{"formula": "Sr2Ru3O10(110) (C2/m)/NaI(100) (Fm-3m) stack", "xc": "r²SCAN+rVV10", "minimum interfacial distance [Å]": 2.27, "dipole potential step across the interface [eV]": 0.38}